Computed values

Measurements on VB2 (P6/mmm) at ambient pressure find a bulk modulus of 322 GPa. With PET-OMAD-S (machine-learned potential), we obtain for hexagonal vanadium diboride (15 GPa) a compression modulus of 315 GPa.
With PW91, we obtain for L12 LuAl₃ a compression modulus of 79 GPa.
With DFT (PBEsol), we obtain for CsCl-type TiFe (using the TiRe cell parameters) a compression modulus of 96 GPa.
With DFT (PBEsol), we obtain for TaTiC₂ in R-3m, No. 166 a compression modulus of 302 GPa.